Simulation summary

## Ga₃NPAs (space group P3m1, #156)
DFT-PBEsol results
cell volume per atom: 17.9 Å^3/atom